Q: What does detailed balance with unit sticking on rev-vdW-DF2 give for Al(CH2CHCH2)I2 adsorbed on the Al/Ni termination of NiAl(110) (remark: this method missed its lab check on binding energies; a bond is so stretched that an adsorbate may be little more than its pieces; some starts fell apart, so it may be short-lived)?
A: The log₁₀ of the desorption rate coefficient in s⁻¹ at 200 °C is -5.7, the log₁₀ of the desorption rate coefficient in s⁻¹ at 300 °C is -1.5 and the log₁₀ of the desorption rate coefficient in s⁻¹ at 400 °C is 1.3.

Q: What does ωB97X-D3(BJ) give for the gas-phase ligand exchange GaF3 + BCl3 → GaClF2 + BCl2F?
A: The ΔS_rxn at 298 K and 1 bar is 17.9 J/(mol K) and the ZPE contribution to the enthalpy of reaction is 1.9 kJ mol⁻¹.

Task: estimate the a collision-limit estimate on CCSD(T)//PBE0-D3(BJ) result for the gas-phase reaction AlMe3 → AlMe2 + Me (remark: not checked against measurements).
Answer: log10 of an upper bound on the high-pressure rate constant in s⁻¹ at 200 °C -20.0, log10 of an upper bound on the high-pressure rate constant in s⁻¹ at 300 °C -13.3 and log10 of an upper bound on the high-pressure rate constant in s⁻¹ at 400 °C -8.7

Task: estimate the PBEsol result for rutile-phase TiO2 with 1 substitutional Zr on the Ti sublattice per 8-formula-unit supercell (epitaxial (001) film, -2% misfit strain, C2/m phase, ideal rutile frame with a ≤ b) (remark: the same calculation in r2SCAN+rVV10 missed its lab check; functionals disagree on whether it's polar; r2SCAN+rVV10 missed a lab check of how strain shifts anatase's soft mode; undoped rutile TiO2 comes out much too soft).
Answer: soft TO mode frequency for E ∥ a 20 cm^-1, soft-mode frequency along the b axis 20 cm^-1, soft-mode frequency along the c axis 52 cm^-1, soft-mode fraction of the ionic dielectric constant along a 0.13, b-axis soft-mode contribution normalized to the b-axis ionic dielectric constant 0.13 and soft-mode fraction of the ionic dielectric constant along c 0.51

Q: What does DD-r²SCAN give for B on Si's site next to C on N's site in beta-Si3N4 [P63/m] (in its lowest form at each charge) (remark: not checked against measurements)?
A: The charge-state transition level (+/0) referenced to the VBM is 1.78 eV, the dε(+1/0)/dP, referenced to the VBM is -20 meV/GPa and the pressure dependence of the (+1/0) level depth below E_C, d(E_C − E_T)/dP is 34 meV/GPa.

Q: What does r²SCAN give for a Zn atom (with a share of the trapped electrons; neighbours O at 2.13, 2.15, 2.17 and 2.18 Å; nearest metal In at 2.64 Å; 2.59 Å from the defect) at interstitial H (charge -1; as a hydroxyl; nearest metals Ga at 2.5 Å, Ga at 2.6 Å, Zn at 2.6 Å, Ga at 2.8 Å and Zn at 2.9 Å) in amorphous InGaZnO4 (cooled at 270 K/ps) (remark: a learned potential made the glass; it may ionize in a larger cell; metals trap two of the electrons, and in HSE06 such forms are almost never as stable as charge +1)?
A: The n_s(defect) − n_s(no defect) within the same atom's sphere is 0.06.

Q: What does r²SCAN+rVV10 give for Ga-doped wurtzite Al0.83Sc0.17N with Ga on 16.7% of cation sites (zero external stress, random alloy modelled by one Al32Sc8Ga8N48 SQS)?
A: The effective number of nearest neighbors of N is 3.9 and the mean bond length of nitrogen atoms is 1.924 angstrom.

Task: estimate the harmonic transition-state theory on RPBE//rev-vdW-DF2 result for *CH3C → *CH3 + *C on β-Mo2N(001) (Mo/N-terminated).
Answer: log10(k_f/s⁻¹) at 200 °C 6.2, log10(k_f/s⁻¹) at 300 °C 7.6, log10(k_f/s⁻¹) at 400 °C 8.6 and 300 °C reverse rate constant per site at unit coverages, log10(k/s⁻¹) 5.8

Task: estimate the RPBE result for magnesium at the Σ17 (530)[001] symmetric tilt boundary of bcc Mo (0.87 nm² per solute atom) (remark: the same calculation in r2SCAN missed its lab check).
Answer: segregation energy at the most stable site, relative to a substitutional site in bulk Mo (negative = favorable segregation) -0.32 eV

Q: What does r²SCAN + spin-orbit coupling give for SrIn [Fdd2, orthorhombic] (at the r2SCAN equilibrium geometry, lattice constants ordered c < a < b) (remark: its Fermi surface is small, so slight doping could change this greatly)?
A: The ρ₀λ product along a (constant mean free path approximation) is 101 ×10⁻¹⁶ Ω m², the resistivity–mean free path product for transport along b, constant-λ approximation is 177 ×10⁻¹⁶ Ω m², the c-axis ρ₀λ figure of merit in the constant-mean-free-path approximation is 244 ×10⁻¹⁶ Ω m² and the ρ_0λ from the directionally averaged conductivity in the constant-mean-free-path approximation is 153 ×10⁻¹⁶ Ω m².

Q: What does r²SCAN + Boltzmann transport give for D023 Al3Zr [I4/mmm, tetragonal] (D0_23 structure) (remark: this method missed its lab check)?
A: The electron mean free path λ along a at 295 K, from the ρλ product and the phonon-limited resistivity is 19.5 nm, the λ_c at 295 K, electron mean free path from (ρλ)_c/ρ_ph,c is 18.5 nm, the electron mean free path along [100], weighted by contribution to the current, at 295 K is 20.5 nm and the λ_e along c (current-weighted, T = 295 K) is 19.7 nm.

Task: estimate the r²SCAN+rVV10 on r²SCAN geometries result for an extra Al atom in fluorosilicate glass (SiOF) with 7% F (charge +3, Fermi level at mid-gap, mean over cells' lowest sites) (remark: not checked against measurements; the glass is a bond-switching model).
Answer: E_sol (ref. bulk Al) 4.12 eV and solution energy referenced to the isolated Al atom 0.38 eV